According to WC, tetragonal SnGeSi4 in I-4m2 (+2.4% shear strain between [110] and [001]) has an energy relative to the unstrained cell of 2.461 meV/atom and a shear stress of 1.421 GPa. At the PET-OMAD-S+D3(BJ) (machine-learned potential) level, tetragonal Ga4NP2As in I-42m (+1.8% shear strain between [110] and [001]) shows an energy relative to the unstrained cell of 1.301 meV/atom and a shear stress of 1.298 GPa. At the PET-OMat-S (machine-learned potential) level, trigonal YScAu2Ge2 in P3m1 (+1.6% biaxial strain in the (0001) plane) shows an energy relative to the unstrained cell of 6.413 meV/atom and a mean in-plane stress, positive in tension of 3.127 GPa. According to PBEsol, Ga3AlP2Sb2 in R3m (+2.4% uniaxial strain along [11-20], other dimensions held) has an energy relative to the unstrained cell of 4.587 meV/atom and a uniaxial stress, positive in tension of 2.523 GPa. According to PET-OMat-S (machine-learned potential), hexagonal LaInO3 in P6_3/mmc (+1.2% biaxial strain in the (0001) plane) has an energy relative to the unstrained cell of 2.239 meV/atom and a mean in-plane stress, positive in tension of 1.825 GPa. At the HSE06 level, tetragonal Y2BiO2 in I4/mmm (+3% uniaxial strain along [100]) (remark: doubtful) shows an energy relative to the unstrained cell of 4.925 meV/atom. According to PBEsol, monoclinic NaY2AgSe4 in P2/m (-3% uniaxial strain along [010], other dimensions held) has an energy relative to the unstrained cell of 7.584 meV/atom and a uniaxial stress, positive in tension of -3.514 GPa. At the PET-OMAD-S (machine-learned potential) level, rhombohedral MgGeN2 in R-3m (+3% biaxial strain in the (10-10) plane) shows an energy relative to the unstrained cell of 22.16 meV/atom and a mean in-plane stress, positive in tension of 11.90 GPa. At the HSE06 level, tetragonal Mg4Mn4Si3Ge in I4mm (+0.5% uniaxial strain along [110]) (remark: not the ground state; doubtful) shows an energy relative to the unstrained cell of 0.140 meV/atom and a uniaxial stress, positive in tension of 0.488 GPa. At the PBEsol level, Cu2O in Pn-3m (+1.5% uniaxial strain along [111]) shows an energy relative to the unstrained cell of 0.099 meV/atom and a uniaxial stress, positive in tension of 0.163 GPa. According to WC, tetragonal RbCsMgBrCl3 in I4mm (+3% biaxial strain in the (001) plane) has an energy relative to the unstrained cell of 7.638 meV/atom and a mean in-plane stress, positive in tension of 1.222 GPa. At the PET-MAD-S 1.6+D3(BJ) (machine-learned potential) level, CdI2-type HfSe2 (+2.4% shear strain between [1-100] and [11-20]) shows an energy relative to the unstrained cell of 2.156 meV/atom and a shear stress of 1.135 GPa. According to SevenNet-0 (machine-learned potential), rhombohedral Mg2Zn3S4Te in R3m (+1.5% biaxial strain in the (0001) plane) has an energy relative to the unstrained cell of 3.282 meV/atom and a mean in-plane stress, positive in tension of 1.475 GPa. At the GFN1-xTB (tight binding) level, trigonal In3P2As in P-3m1 (+1% uniaxial strain along [0001], other dimensions held) shows an energy relative to the unstrained cell of 0.858 meV/atom and a uniaxial stress, positive in tension of 1.236 GPa. At the PBEsol level, K2NiF4-type Ca2SiO4 (-1% biaxial strain in the (100) plane) shows an energy relative to the unstrained cell of 2.268 meV/atom and a mean in-plane stress, positive in tension of -3.518 GPa. According to MACE-MPA-0+D3(BJ) (machine-learned potential), monoclinic ZrS3 in P2_1/m (+2.25% uniaxial strain along [100]) has an energy relative to the unstrained cell of 3.398 meV/atom and a uniaxial stress, positive in tension of 2.257 GPa.